PdNiSi2 (Pmn21) (+1% uniaxial strain along [001]) was studied in DFT-PBEsol, where its energy relative to the unstrained cell equals 0.480 meV/atom and its uniaxial stress, positive in tension equals 1.269 GPa.